First-principles data

Within DFT-r2SCAN, Mg2Ir2Ge (Immm) is found to have a R at λ = 450 nm of 42 %, a R at λ = 550 nm of 49 %, a R at λ = 633 nm of 52 % and a R at λ = 650 nm of 53 %.
La3Ir2Sn4 intermetallic (C2/m, #12) was studied in DFT-r2SCAN, where its R at λ = 450 nm equals 46 %, its R at λ = 550 nm equals 46 %, its R at λ = 633 nm equals 48 % and its R at λ = 650 nm equals 49 %.